DFT results

- underdense amorphous InGaZnO₄ of density 5.53 g/cm³, hydroxyl's O at an O vacancy holding two H (charge +2): r2SCAN meta-GGA (remark: such values missed their lab check; a learned potential made the glass; some sites include a lasting rearrangement of the glass) absolute value of C_Q(¹⁷O), averaged over 8 sites 5.83 MHz, ¹⁷O NMR quadrupolar coupling magnitude abs(C_Q), lowest of 8 sites 4.03 MHz, largest absolute ¹⁷O quadrupole coupling constant C_Q among 8 sites 7.25 MHz, SD (1σ) of abs(C_Q) for ¹⁷O over 8 sites 1.02 MHz